Computed values

According to r²SCAN-D4/SMD//B3LYP-D4, the aqueous cleavage of the Si-N bond of Si(NHSiH3)3-NH2 (a cluster model of silicon nitride) by NH2OH (by its O) (3 further explicit waters, etchant at 1 mol/L, associative path) (remark: this method missed its lab check; ωB97M-V's Si-N barriers are far below those from measured etch rates) has a free energy of activation ΔG_act (25 °C, max. rise from reactants or any prior minimum) of 60.6 kJ mol⁻¹ and a log10 of the reaction rate per bond in 1/s from the Eyring equation at 25 °C with 1 M etchant of 2.2.